DFT results

| formula | space group | system | method | V/N [Å³/atom] |
|---|---|---|---|---|
| Ti2CoPb | F-43m | - | EAM (force field) | 19.5 |
| Si5C | Imm2 | - | GFN1-xTB (tight binding) | 17.8 |
| Nb2W3Al | R-3m | - | HSE | 16.8 |
| SrZn3Ga | I4mm | - | r²SCAN+D3(BJ) | 19.6 |
| NaLiBe2Sb2 | P-3m1 | - | HSE | 19.9 |
| Ta2CdC | P6_3/mmc | - | GGA-PBEsol | 15.2 |
| Mg2GeSiSb4 | I-4 | - | r²SCAN | 30.8 |
| RuRh2Pt | I-4m2 | ε_[001] = +1%, uniaxial | GGA-PBEsol | 13.9 |